Nb interstitial in a-Ti<sub>37</sub>Al<sub>27</sub>C<sub>36</sub>, relaxed from the largest voids, site-averaged by r2SCAN meta-GGA (remark: a learned potential made the glass) -> local magnetic moment of Nb in the relaxed position 0.0 μ_B, relaxed NN distance around Nb 2.18 Å
rhodium aluminide (space group #221), substitutional Nb on the Rh sublattice at an anti-phase boundary on (110), 1/2[1-11] translation, with the structure then moved off ideal parallel to the fault plane by r2SCAN meta-GGA -> magnetic moment of Nb at the site nearest the fault plane 0.34 μ_B, local magnetic moment on Nb in the bulk-like region away from the fault 1.31 μ_B